Calculated properties

Crystal, Symmetry, System, Method, Remark, Result
Bi3In4, "P21/m, #11", -, r²SCAN+rVV10, -, formation energy per atom -0.01 eV/atom
AlLiO2, "Pnma, #62", -, r²SCAN+rVV10, -, K0 186 GPa
rhombohedral BaO3Ti, -, -, "r²SCAN with the gap of HSE06, with independent particles", -, max. principal optical refractive index extrapolated to zero photon energy 2.23; single-oscillator energy E0 7.6 eV
MgH2, P-31m, -, HSE06, -, calculated bandgap energy 4.90 eV
Zr3MoC4, R-3m, -, r²SCAN, -, magnetic moment 0.00 μ_B/atom
AlCaGa2N3O, "P63mc, #186", temperature: 300, r²SCAN, -, r2SCAN BTE lattice thermal conductivity along c at room temperature 28.12 W/(m·K)
C2Mg6O7Ti3, "P-3m1, #164", -, r²SCAN, -, shear modulus 138 GPa; Young modulus 333 GPa
NaInGeO4, Pnma, carriers: electrons, HSE06, -, minimum same-k energy spacing from the lowest conduction band to the next near the conduction band minimum in HSE06 1.82 eV; HSE06 minimum same-k energy spacing from the lowest conduction band to the next near the conduction band minimum (up to 5 eV) 1.82 eV
orthorhombic Ba2SiO4, Pnma, -, DD-r²SCANH with spin-orbit coupling, -, difference between the lowest direct and fundamental band gaps (E_dir − Eg) in DD-r2SCANH 0.00 eV
MgV2O6, C2/m, temperature: 300, "Boltzmann equation in PET-MAD, on a structure that the potential relaxed and DFT didn't", -, "relative coherence contribution to the lattice thermal conductivity at room temperature (BTE, machine-learned potential) 12.53 %; fractional four-phonon scattering rate Γ4/Γ_tot of heat-carrying phonons at room temperature from the Boltzmann transport equation (BTE) using an ML interatomic potential 9.7 %; Λ50 at room temperature (phonon BTE, MLIP) 4.7 nm; phonon thermal conductivity along a at room temperature from the BTE with MLIP force constants 4.03 W/(m·K); κL along b at room temperature (BTE, MLIP) 6.10 W/(m·K); κL along c at room temperature (MLIP-BTE) 3.75 W/(m·K)"
MgO4SiV, "Imma, #74", -, r²SCANh, -, magnetic moment 0.00 μ_B/atom
Ba2WO5, Pca21, -, "r²SCAN, of the electrons alone, at long wavelengths", -, optical birefringence 0.092; n 1.900
LiScSn3O8, P63mc, temperature: 300, HSE06, -, "maximum directional lattice thermal conductivity κ_lat at room temperature (BTE with HSE06 force constants) 13.68 W/(m·K); isotropic average of κl at room temperature in the absence of isotopic disorder (HSE06 Boltzmann transport calculation) 12.55 W/(m·K); relative contribution of four-phonon processes to the scattering of heat-carrying modes at room temperature, from the Boltzmann transport equation with HSE06 3.1 %; phonon mean free path at 50% cumulative lattice thermal conductivity at room temperature (BTE, HSE06) 103.9 nm; phonon thermal conductivity along a at room temperature from the BTE with HSE06 force constants 13.68 W/(m·K); phononic thermal conductivity κph parallel to the crystallographic b axis at room temperature from the BTE at the HSE06 level 13.68 W/(m·K)"
B2O6VY, "R-3, #148", temperature: 300, Boltzmann equation in r²SCAN, without scattering by spins, "r²SCAN-calculated mean κph at room temperature 9 W/(m·K); lowest directional κL at room temperature (r2SCAN, phonon BTE) 8.18 W/(m·K); anisotropy factor κ_lat(max)/κ_lat(min) at room temperature from the BTE with the r2SCAN meta-GGA 1.15"
O6RbTe2, "P63mc, #186", -, r²SCAN, -, volume 14.8 Å³/atom
orthorhombic perovskite CoDyO3, -, -, Boltzmann equation in r²SCAN+U, -, "proportion of κ_lat due to intermode phonon tunnelling at room temperature (Boltzmann transport, r²SCAN+U) 3.00 %; lattice thermal conductivity anisotropy κ_max/κ_min at room temperature (r2SCAN+U) 1; lattice thermal conductivity along the least conductive direction at room temperature (r2SCAN+U) 10.25 W/(m·K); r2SCAN+U average phonon linewidth-to-frequency ratio at room temperature 1.4 %; orientation-averaged phonon thermal conductivity at room temperature from r²SCAN+U Boltzmann transport calculations 10.34 W/(m·K)"